Computed values

According to MACE-MPA-0 (machine-learned potential), a 2D sheet of Hf2ReS3Se3 (remark: doubtful: the cell and its end members may not have kept one structure) has an alloy formation energy referenced to the corresponding HfSSe and ReSSe sheets of -25.16 meV atom⁻¹.